## KLaSeTe (R3m, #160)
WC results
mean electron effective mass: 0.63 electron masses

## GdAgS2 (I41md)
DFT (r2SCAN) results
remark: without LO-TO splitting
highest zone-center phonon frequency: 286 cm⁻¹

## ZrVCu2Pb4 (P4mm)
BLYP results
density of states within about 0.2 eV of the Fermi level: 0.854 states/eV per atom
spin polarisation near the Fermi level: 43.53 %
largest spin moment on one atom: 3.012 μB

## Co$_{5}$Rh (C2/m, #12)
SevenNet-l3i5 (machine-learned potential) results
lowest optical phonon at the zone centre (negative if imaginary): 75.96 cm⁻¹

## ScInO3 (P2/m), on the lattice of GaInO3
HSE06+BSE results
binding energy of the lowest direct exciton: 0.879 eV
energy of the lowest bright exciton: 2.101 eV

## TaK$_{3}$Se$_{4}$ (I$\bar{4}$2m, #121)
DFT-LDA results
volume: 38.0 Å³ per atom

## chalcopyrite CuGaS2 (I-42d), -1% uniaxial strain along [110]
MS1 results
calculated smallest direct gap: 1.191 eV
observed: unstrained CuGaS2 (chalcopyrite, I-42d): band gap = 2.38 eV (298 K)

## Hf$_{6}$C$_{3}$N (C2, #5)
SOGGA results
volume: 14.3 Å³ per atom

## WMo$_{2}$V$_{8}$Hf (P3m1, #156)
MACE-MPA-0 (machine-learned potential) results
volume: 14.7 Å³ per atom

## Ir$_{4}$Mg$_{2}$SrSi$_{4}$ (I$\bar{4}$2m, #121), uniaxially strained by -1% along [100]
DFT (PBEsol) results
density of states within about 0.4 eV of the Fermi level: 0.384 states/eV per atom
energy relative to the unstrained cell: 0.973 meV/atom
uniaxial stress, positive in tension: -1.724 GPa

## InTi$_{2}$Si (P4/mmm, #123)
TPSS results
formation energy: -0.42 eV per atom

## C$_{13}$H$_{10}$N$_{4}$Te$_{5}$ (C2, #5), (010) in-plane biaxial strain of +0.75%
HSE06+D3 results
longest distance from C to its first shell of neighbours: 1.419 Å

## VTaP$_{2}$O$_{10}$ (P4mm, #99), at p = 6 GPa
DFT (PBEsol) results
calculated smallest direct gap: 1.712 eV

## Rh5Co (Cmmm)
DFT (PBEsol) results
density of states within about 0.2 eV of the Fermi level: 1.521 states/eV per atom
spin polarisation near the Fermi level: 12.67 %
largest spin moment on one atom: 1.390 μB

## Fe$_{3}$Mn (P$\bar{6}$m2, #187)
DFT (r2SCAN) results
remark: doubtful: it includes the strain energy of another functional's geometry
energy relative to the P2/m structure: 408.8 meV/atom

## Mn2Ti2CSi2 (I4/mmm)
DFT (r2SCAN) results
remark: doubtful
bulk modulus: 148 GPa

## Ni$_{4}$ZrHf$_{2}$As$_{4}$ (I$\bar{4}$2m, #121)
DFT (PBEsol) results
volume: 16.9 Å³ per atom

## GdCoPbSi2 (Aem2), at 7.5 GPa
DFT (PBEsol) results
longest distance from Gd to its first shell of neighbours: 3.388 Å
change in volume: -6.413 %

## Y5TiZn6 (Immm)
PBEsol+DMFT results
largest lasting moment of a d shell in the paramagnet: 0.587 μB
largest instantaneous moment of a d shell: 1.845 μB
mass enhancement of the quasiparticles: 1.131

## C$_{18}$H$_{12}$N$_{2}$O$_{2}$ (C2, #5), at p = 6 GPa
r²SCAN+D3(BJ) results
lattice constant a: 13.93 Å
lattice constant c: 4.873 Å
density: 1.804 g/cm³
mean distance to the nearest neighbour: 1.157 Å
shortest distance from C to its first shell of neighbours: 1.072 Å
longest distance from C to its first shell of neighbours: 1.445 Å

## carbon ditelluride (CTe$_{2}$) (P4$_{2}$/mnm, #136), at p = 0.5 GPa
r²SCANh results
calculated smallest direct gap: 1.453 eV

## ordered Al$_{0.5}$Ga$_{1.5}$O$_{3}$ (R3, #146), (0001) in-plane biaxial strain of +1%
DFT (PBEsol) results
hole mass (harmonic mean over directions): 1.534 m_e
energy relative to the unstrained cell: 2.609 meV/atom
mean in-plane stress, positive in tension: 4.714 GPa

## lithium tetraselenophosphate (Li$_{3}$PSe$_{4}$) (Pmn2$_{1}$, #31)
PET-OMAD-S (machine-learned potential) results
bulk modulus: 27 GPa

## CoV$_{6}$Si$_{7}$ (P4/mmm, #123)
DFT (PBEsol) results
density: 5.479 g/cm³
mean distance to the nearest neighbour: 2.551 Å
lattice constant a: 2.594 Å
lattice constant c: 25.27 Å
mean distance from the V site to its 8 nearest neighbours: 2.599 Å